Computed values

## zirconium nitride [Fm-3m], under [110] uniaxial compressive stress
RPBE results
remark: past the first instability in r2SCAN
true stress in compression at 22% strain: 112.6 GPa
true stress in compression at 24% strain: 123.5 GPa
true stress in compression at 26% strain: 134.6 GPa
true stress in compression at 28% strain: 141.0 GPa
true stress in compression at 29% strain: 143.2 GPa
true stress in compression at 30% strain: 150.7 GPa

## titanium aluminide [P4/mmm], L1_0 structure under [110] compression, free to relax in all other stress components
DFT-PBEsol results
remark: past the first instability in r2SCAN
true stress in compression at 14% strain: 35.3 GPa
true stress in compression at 16% strain: 44.7 GPa
true stress in compression at 18% strain: 55.7 GPa
true stress in compression at 20% strain: 67.3 GPa
true stress in compression at 22% strain: 81.0 GPa
true stress in compression at 24% strain: 96.7 GPa

## cadmium telluride [F-43m], under [100] uniaxial compressive stress
DFT-PBEsol results
true stress in compression at 24% strain: 2.54 GPa
true stress in compression at 26% strain: 2.64 GPa
true stress in compression at 28% strain: 2.74 GPa

## boron arsenide [F-43m], under [110] uniaxial compressive stress
DFT-r2SCAN results
true stress in compression at 22% strain: 57.6 GPa

## platinum dialuminide [Fm-3m], fluorite, under uniaxial compressive stress in the [111] direction
RPBE results
remark: past the first instability in r2SCAN
true stress in compression at 20% strain: 23.7 GPa
true stress in compression at 22% strain: 25.0 GPa
true stress in compression at 23% strain: 24.7 GPa
true stress in compression at 24% strain: 23.9 GPa

## scandium trialuminide [Pm-3m], Cu3Au-type (L1_2) structure, compressive loading along [100], other stress components fully relaxed
DFT-PBEsol results
true stress in compression at 0.8% strain: 1.49 GPa
true stress in compression at 2% strain: 3.75 GPa
true stress in compression at 4% strain: 7.49 GPa
true stress in compression at 6% strain: 11.1 GPa
true stress in compression at 8% strain: 14.4 GPa
true stress in compression at 10% strain: 17.2 GPa